When one impact of a neutral 5 eV Ar atom on (0001) plane of graphite (incident at 60° from the normal, on a line that passes 1.42 Å from C at the top and 1.17 Å from C at the top, slab at 0 K) is calculated with r2SCAN molecular dynamics (remark: the total energy wasn't well conserved; one trajectory, not a mean), the largest recoil energy imparted to any one carbon atom of the target is 0.17 eV.

When a freestanding NW (wire axis ∥ [110], D = 1.15 nm) of AlNi (space group Pm3̄m) (36 atoms per repeat, as Al18Ni18) is calculated with r2SCAN (remark: magnetic here, unlike the bulk, perhaps spuriously; functionals differ widely on its moments; its moments gain little, and may vanish with more k-points), the DOS at E_F is 0.611 states/(eV atom).

When Be-substituted rocksalt MgO (2 Be_Mg per 16-f.u. cell) (one quasi-random cell, (001) film clamped to the lattice of NbN, space group P1) is calculated with r2SCAN+rVV10 (remark: not checked against measurements), the avg. bond distance for Be is 1.613 Å, the minimum bond length around Be is 1.576 Å, the effective co-ordination number of beryllium is 3, the maximum displacement of beryllium atoms from their ideal sites is 0.95 Å, the avg. bond distance for Mg is 2.100 Å and the minimum bond length around Mg is 1.963 Å.

We ran LAK on r2SCAN geometries on a hydroxyl's H at interstitial H (charge +1) in amorphous InGaZnO₄ (remark: such values missed their lab check, which had only other elements; a learned potential made the glass; some sites aren't minima in HSE06; some sites include a lasting rearrangement of the glass) and found that its avg. absolute ²H QCC (C_Q, 11 sites, attached O bonded to 1 In + 2 Zn) is 0.235 MHz.